Formula  Symmetry  Case  Method  Remark  Highest optical phonon frequency at Γ [cm-1]
Al1 N3 Sc2  I4/mmm, No. 139  +2.25% uniaxial strain along [001]  PBEsol  without LO-TO splitting  674
In2BNP2  Cm  -  PET-OMat-S (machine-learned potential)  without LO-TO splitting  910
Br1 Ca4 Cl1 H6  C2/m, No. 12  +1.5% biaxial strain in the (010) plane  r2SCAN  without LO-TO splitting  1145
HfThI8  I-4m2  -  r2SCAN  without LO-TO splitting  158
Cl4 Cs1 Ge1 Rb1  I4mm, No. 107  +2% uniaxial strain along [110], other dimensions held  HSE06  without LO-TO splitting  213
Ge2 Pb3 Sn1  Imm2, No. 44  -  PBEsol  without LO-TO splitting  212
Ag1 Ca1 Si2 Zn1  I-4m2, No. 119  +1.5% biaxial strain in the (001) plane  r2SCAN  without LO-TO splitting  458
Re2 V1  I4/mmm, No. 139  -  PET-OMat-S (machine-learned potential)  without LO-TO splitting  268
O12 Se3 Te1  P2, No. 3  +4.5% shear strain between [001] and [010]  r2SCAN  without LO-TO splitting  781
Bi2 Cu1 Ga3 Te2  P-4m2, No. 115  -  r2SCAN  without LO-TO splitting  211
ZnPb2SnTe4  P2/m  -  PBEsol  without LO-TO splitting  120
Cd5 Ni4 Pd2 Zn1  I4/mmm, No. 139  at 1.5 GPa  r2SCAN  without LO-TO splitting  237
Mg2 S5 Te2 Zn5  R3m, No. 160  -  PET-OMat-S (machine-learned potential)  without LO-TO splitting  375
Mn1 O6 Pb2 Te1  Fm-3m, No. 225  -  PBEsol  not the ground state; doubtful: the k-mesh, or the interpolation on it, may be too coarse; without LO-TO splitting  579
Cu3 O2 Tl1  P2, No. 3  at 5 GPa  PET-MAD-S 1.6 (machine-learned potential)  doubtful: it relaxed to a cell whose proportions differ from the given one's by over 8%; without LO-TO splitting  719
Al1 In1 O2  P6$_3$/mmc, No. 194  -  PBEsol  without LO-TO splitting  768